First-principles data

We ran transition-state theory on optB88-vdW//r²SCAN+rVV10 (no better than guessing on published processes) on the initial uptake of tricarbonyl(cycloheptatriene)molybdenum after the inhibitor 3-hexyne (100 Pa; a layer with a one-molecule gap in each cell wherever it stays) on bare Mo(110) versus amorphous SiO2 with 4.1 OH per nm² (precursor at 10 Pa) (remark: r2SCAN+rVV10 missed its lab check on sticking probabilities; first steps on ideal surfaces, not a film's selectivity; one patch of a glass that a learned potential made; the limits are for a further step that takes 1 s or no time; the slab has a lower form; this approach missed its lab check on selectivity; uptake on Mo(110) is rough; uptake on SiO2 may be too low) and found that its lower bound on the uptake rate on Mo(110) relative to that on SiO2 at 150 °C, as log10 is 0.0, its lower bound on the uptake rate on Mo(110) relative to that on SiO2 at 250 °C, as log10 is 2.8, its lower bound on the uptake rate on Mo(110) relative to that on SiO2 at 350 °C, as log10 is 2.9, its upper limit of log10 of the uptake rate on Mo(110) over that on SiO2 at 150 °C is 3.7, its upper limit of log10 of the uptake rate on Mo(110) over that on SiO2 at 250 °C is 6.5 and its upper limit of log10 of the uptake rate on Mo(110) over that on SiO2 at 350 °C is 8.0.